Calculated properties

When MnFe2 [Fmmm] (-1.5% biaxial strain in the (001) plane) is calculated with DFT-PBEsol, the magnetic moment is 1.59 μB per atom.
We ran PET-OMAD-S+D3(BJ) (machine-learned potential) on trigonal ordered Mg0.5Zn0.5O [P3m1] (ε_[0001] = +1%, uniaxial) and found that its energy difference ΔE with respect to the unstrained lattice is 0.404 meV per atom and its uniaxial stress (tension positive) is 1.120 GPa.
We ran DFT-r2SCAN on tetragonal Pb2BiTaO6 [P4/mmm] and found that its atomic volume is 15.3 Å³ per atom.
When a two-dimensional structure of Ta3SnSe8 is calculated with DFT-PBE, the average DOS within approximately ±0.2 eV of the Fermi level is 0.433 states/eV per atom.